First-principles data

[EAM (force field)] Co4Pd3Pt2 (C2/m): lowest optical phonon at the zone centre (negative if imaginary) = 98.79 cm⁻¹